[BLYP+U] infinite-layer CaCoO₂ (P4/mmm, tetragonal), +1.6% strain along the [100] axis, no transverse cell relaxation: DOS at the Fermi level = 0.294 states/eV per atom, mean Fermi velocity ⟨vF⟩ = 3.932 10⁵ m/s, spin polarization ratio near the Fermi energy = -65.20 %, maximum spin magnetic moment on a single atom = 2.475 μB
[DFT-LDA] Ta₂TiC₂ (R3̄m, rhombohedral), constrained to the Ta₂VC₂ lattice: DOS at the Fermi level = 0.216 states/eV per atom
[r2SCAN meta-GGA] zinc-blende Sn₀.₅Ge₀.₅, external pressure of 4.5 GPa: DOS at the Fermi level = 0.003 states/eV per atom
[GFN1-xTB (tight binding)] Si7C (P3m1), -0.8% uniaxial strain along [11-20] (remark: doubtful: this method may have relaxed the cell to another structure than the given one): DOS at the Fermi level = 0.033 states/eV per atom, energy relative to the unstrained structure = -0.293 meV/atom, σ (uniaxial, tension positive) = 0.177 GPa
[r2SCAN meta-GGA] Bi2TiAlO6 (P4/mmm): DOS at the Fermi level = 0.313 states/eV per atom
[rev-vdW-DF2] FeTe2 (P63/mmc): DOS at the Fermi level = 0.831 states/eV per atom, spin polarization ratio near the Fermi energy = -29.95 %, maximum spin magnetic moment on a single atom = 1.704 μB, ΔE relative to Pnnm = 180.7 meV/atom
[DFT (PBE)] TaTiCN (P3m1, trigonal): DOS at the Fermi level = 0.431 states/eV per atom
[DFT (PBEsol)] Ti2Fe4SnC (P4/mmm): DOS at the Fermi level = 0.197 states/eV per atom
[PBE+D3] InBP₂ (R3m, rhombohedral): DOS at the Fermi level = 0.046 states/eV per atom
[DFT (PBE)] LiLa3In4 (I4mm): DOS at the Fermi level = 0.899 states/eV per atom
[DFT (PBEsol)] Ru3Rh2Al5 (P4/mmm), -1% biaxial strain in the (100) plane (remark: doubtful: the k-mesh, or the interpolation on it, may be too coarse): DOS at the Fermi level = 0.575 states/eV per atom
[r2SCAN meta-GGA] TaHfSi₂ (R3̄m, rhombohedral): DOS at the Fermi level = 0.545 states/eV per atom, mean Fermi velocity ⟨vF⟩ = 5.484 10⁵ m/s
[r²SCAN+rVV10] BAlAsSb (Pmm2): DOS at the Fermi level = 0.027 states/eV per atom
[AM05] FePdAgIn (F4̄3m, cubic), external pressure of 2 GPa: DOS at the Fermi level = 0.783 states/eV per atom, mean Fermi velocity ⟨vF⟩ = 3.670 10⁵ m/s, spin polarization ratio near the Fermi energy = -59.62 %, maximum spin magnetic moment on a single atom = 3.092 μB
[revPBE] Ti₃Hg (Pm3̄m, cubic): DOS at the Fermi level = 1.256 states/eV per atom
[r2SCAN meta-GGA] Bi2O5 (Cmmm): DOS at the Fermi level = 0.357 states/eV per atom